Computed values

Lu3Al5O12 [Ia-3d] by HSE -> calculated largest energy gap near the Fermi level 6.637 eV, calculated HOMO-LUMO energy gap ΔEHL 6.637 eV [expt.: optical gap = 7.5 eV (garnet, Ce3+-activated phosphor host)]